{"formula": "LiSi₂N₃", "sg": "Cmc2₁", "case": "(110) surface plane", "xc": "DFT (r2SCAN)", "specific surface energy [J/m2]": 1.9}
{"formula": "FeMoSi", "sg": "Pnma", "xc": "DFT (r2SCAN)", "maximum local moment m_max [μ_B]": 2.43, "μ0M [T]": 0.00, "absolute DOS spin polarization at EF [%]": 0.00, "energy of the lowest non-ferromagnetic order relative to the ferromagnetic state [meV per magnetic atom]": -31}
{"formula": "Cu₃SF", "sg": "P31c", "xc": "HSE06+D3", "atomic volume [A^3/atom]": 14}
{"formula": "Sn₂Pb₂RbCs₃", "sg": "Ibca", "xc": "r²SCAN+rVV10", "ρ [g cm⁻³]": 5.26, "energy relative to the most stable decomposition products [meV per atom]": 8, "cohesive energy Ec [eV atom⁻¹]": 2.44}